First-principles data

We ran r2SCAN on tetragonal Ni2CeGe2 in I4/mmm and found that its formation energy is -0.69 eV per atom. We ran r2SCAN+rVV10 on orthorhombic VKSe2 in Immm and found that its formation energy is -1.09 eV per atom. We ran PBE on monoclinic Sr3Li4Ge2N6 in C2/m and found that its formation energy is -0.57 eV per atom. We ran HSE06 on rhombohedral AcRbS2 in R-3m and found that its formation energy is -2.07 eV per atom. We ran r2SCAN+U on Sr2NiTeO6 in I4/m and found that its formation energy is -2.23 eV per atom. We ran r2SCAN on hexagonal Rh2Sr in P63/mmc and found that its formation energy is -0.27 eV per atom. When triclinic U2Fe3K2O10 in P1 is calculated with r2SCAN+U, the formation energy is -2.44 eV per atom. We ran r2SCAN+U+rVV10 on tetragonal dicalcium manganate (Ca2MnO4) in I4/mmm and found that its formation energy is -2.79 eV per atom. When hexagonal Mn4Zr2P3 in P-62m is calculated with r2SCAN, the formation energy is -0.91 eV per atom. We ran r2SCAN+U on Ba2CrTcO6 in Fm-3m and found that its formation energy is -2.59 eV per atom. When rhombohedral zinc hexafluorostannate (ZnSnF6) in R-3 is calculated with PBE, the formation energy is -2.41 eV per atom. When hexagonal Ru3YB2 in P6/mmm is calculated with r2SCAN, the formation energy is -0.51 eV per atom. When Cd2UO5 in C2/c is calculated with r2SCAN, the formation energy is -2.29 eV per atom. When hexagonal Pt3Rb2Se4 in P6/mmm is calculated with HSEsol, the formation energy is -0.81 eV per atom. We ran r2SCAN on RbMnScF6 in Ima2 and found that its formation energy is -3.54 eV per atom. When LiNi(PO4)F in P-1 is calculated with r2SCAN, the formation energy is -2.12 eV per atom. We ran r2SCAN+rVV10 on rhombohedral Sc2OCl in R-3m and found that its formation energy is -2.18 eV per atom. We ran r2SCAN+rVV10 on monoclinic magnesium tetrafluoroborate (Mg(BF4)2) in C2/m and found that its formation energy is -3.32 eV per atom. When double perovskite Ba2NiMoO6 in Fm-3m is calculated with HSE06, the formation energy is -2.39 eV per atom. We ran r2SCANh on cubic antiperovskite Ca3AsN and found that its formation energy is -1.29 eV per atom. We ran r2SCAN on NaGaBr2F2 in Cmcm and found that its formation energy is -2.07 eV per atom. When monoclinic FeMn3U2Ge4 in C2 is calculated with r2SCAN, the formation energy is -0.36 eV per atom. We ran r2SCAN on ScCoSn in P42/mmc and found that its formation energy is -0.21 eV per atom. We ran r2SCAN on tetragonal MnHgTe in P4/nmm and found that its formation energy is -0.36 eV per atom. We ran r2SCAN on tetragonal Mg2EuGe2 in P4/mmm and found that its formation energy is -0.52 eV per atom. We ran PBE on rhombohedral InSbTe2 in R-3m and found that its formation energy is -0.19 eV per atom. When hexagonal copper(III) fluoride (CuF3) in P6322 is calculated with PBE, the formation energy is -1.32 eV per atom. We ran r2SCAN on tetragonal zinc metaarsenite (ZnAs2O4) in P42/mbc and found that its formation energy is -1.38 eV per atom. We ran r2SCAN on tetragonal Cu4La2Ba2O9 in P4mm and found that its formation energy is -2.12 eV per atom. We ran r2SCAN on hexagonal Mn4SbTe3 in P63/mmc and found that its formation energy is -0.41 eV per atom. When chalcopyrite zinc germanium arsenide is calculated with r2SCAN+rVV10, the formation energy is -0.21 eV per atom. When it is measured, the formation enthalpy is -73.2 kJ/mol. When tetragonal silver tetraiodomercurate (Ag2HgI4) in I-4 is calculated with HSE06+D3, the formation energy is -0.32 eV per atom.